Computed values

Compound & Case & Theory & Remark & Result \\
\hline
thermal ALD of NiAl on Al-terminated NiAl(100) from NiCl2, then AlH3(N(CH3)3) & doses: 10 Pa for 2 s then 100 Pa for 10 s, with 5 s purges & a mean-field microkinetic model on optB88-vdW//rev-vdW-DF2 (worse than guessing on published processes) & this model missed its lab check; growth may be false or begin too cold, as the functionals may put it too far downhill; growth from the precursor alone may be false; saturation is unsure, as dense layers rebuild the surface; the cycles deposit an excess of the co-reactant's metal, off the film's composition; the amount may depend on the film's assumed reach; the co-reactant alone keeps depositing its own metal & net growth per cycle (GPC) of Al at 100 °C 590 atoms/nm²; net growth per cycle (GPC) of Ni at 100 °C 23 atoms/nm²; net growth per cycle (GPC) of Al at 200 °C 190000 atoms/nm²; net growth per cycle (GPC) of Ni at 200 °C 28 atoms/nm² \\
thermal ALD of RuAl on Al/Ru-terminated RuAl(110) from Ru(dmbd)(CO)3, then AlH(CH3)2 & doses: 10 Pa for 2 s then 100 Pa for 10 s, with 5 s purges, dmbd: 2,3-dimethylbutadiene & a mean-field microkinetic model on r²SCAN+rVV10//rev-vdW-DF2 (worse than guessing on published processes) & this model missed its lab check; the model has no sink for the precursor's carbon, so any that stays limits growth; the slab's lower magnetic state isn't used; no growth of RuAl, with solid C favoured; that may be false, as this functional puts deposition too far uphill; the co-reactant alone keeps depositing its own metal & net growth per cycle (GPC) of Al at 200 °C 0.77 atoms/nm²; net growth per cycle (GPC) of Ru at 200 °C 0.00 atoms/nm² \\